First-principles data

Crystal & Symmetry & System & Theory & Result & observed \\
\hline
MgNbVO$_2$F$_8$ & No. 8 & [100] axis strained by +3.6%, remaining dimensions unchanged & HSE06+D3(BJ) & theoretical E$_g$ (direct) 4.801 eV; strain energy 3.167 meV per atom; uniaxial stress (+ tensile, − compressive) 1.860 GPa & - \\
Ga2Al2BN5 & R3m & - & HSE06 & theoretical E$_g$ (direct) 4.113 eV; directionally averaged hole effective mass (harmonic mean) 0.644 mₑ & - \\
CH$_4$ (methane) & No. 15 & at 8 GPa & DD-r2SCANH & theoretical E$_g$ (direct) 12.37 eV & - \\
27R-carborundum & - & +2% axial strain in the [0001] direction & PBEsol & theoretical E$_g$ (direct) 3.055 eV & unstrained SiC (3C, F-43m): smallest direct gap 5.8 eV (X5v-X1c critical point transition, assigned with band calculation, reflectivity) \\
Hf$_2$TiSiO$_8$ & No. 119 & at 3 GPa & DD-r2SCANH & theoretical E$_g$ (direct) 6.603 eV & - \\
Ba$_3$In$_2$O$_6$ & No. 139 & (110) in-plane biaxial strain of -1% & BEEF-vdW & theoretical E$_g$ (direct) 1.359 eV & - \\
InAl$_2$N$_3$ & No. 9 & - & WC & theoretical E$_g$ (direct) 2.230 eV & - \\
SrO$_2$ (strontium dioxide) & No. 71 & -1% axial strain in the [100] direction & PBEsol & theoretical E$_g$ (direct) 2.122 eV & - \\